Within r²SCAN, MgNb4O10 [P1] is found to have a highest polar LO phonon frequency of 875 cm^-1. Within r2SCAN+U and HSE06, Ni$_{2}$CoO$_{5}$B ludwigite is found to have a highest polar LO phonon frequency of 1364 cm^-1.